DFT results

crystal & symmetry & case & theory & lowest zone-center optical phonon frequency (negative if imaginary) [cm-1] \\
\hline
PbBiInTe4 & I-4m2 & - & GFN1-xTB (tight binding) & -71.79 \\
tetragonal VTa$_2$Ti$_2$N$_5$ & I4mm, #107 & - & PET-OMat-S (machine-learned potential) & 67.18 \\
MoSSe & - & sheet & PW91 & 135.2 \\
tetragonal InBP$_2$ & P-4m2, #115 & - & SevenNet-0 (machine-learned potential) & 133.1 \\